Simulation summary

Q: What does DFT (r2SCAN) give for Ru (No. 225) (under a constant hydrostatic pressure of 8 GPa, in tension along [100], other stresses relaxed, stress and strain counted from the hydrostatic state) (remark: past the first instability in r2SCAN)?
A: The true tensile stress (at 25% tensile strain) is 54.3 GPa, the true tensile stress (at 27.5% tensile strain) is 54.2 GPa, the true tensile stress (at 30% tensile strain) is 53.8 GPa and the true tensile stress (at 32.5% tensile strain) is 52.2 GPa.